AgCdSeF (P4/nmm) by TM => formation energy from the elements -0.96 eV per atom
Cu6SnO8 (Fm-3m), P = 3 GPa by r²SCAN => lattice constant a 9.093 Å, ρ_calc 5.547 g/cc, average nearest-neighbor distance 1.923 Å, shortest Sn–X distance (X in the first shell) 2.208 Å, largest Sn–ligand distance in the first coordination shell 2.208 Å, ΔV/V0 -1.865 %
Eu2SnSeTe2 (Immm) by PET-OMat-S (machine-learned potential) => formation energy from the elements -1.30 eV per atom
Cr2CuN (Pmmn) by PET-OMat-S (machine-learned potential) => formation energy from the elements -0.13 eV per atom
Fe5PdPt6 (Immm) by EAM (force field) => bulk modulus B 229 GPa
lithium oxide (Pnma), P = 4 GPa by HSE06+BSE => electron–hole binding energy of the lowest direct excitonic state 1.002 eV, E_opt (first bright exciton) 7.027 eV, BSE refractive index at 589 nm 1.791 [experiment: Li2O (Fm-3m) at ambient pressure: refractive index 1.644 (at 589.3 nm, 293 K)]
TaRhNi4 (F-43m), (111)-plane biaxial strain: +1% by HSE => average volume per atom 12.0 Å³/atom
Be2Zn5S7 (R3m) by r²SCAN => formation energy from the elements -1.02 eV per atom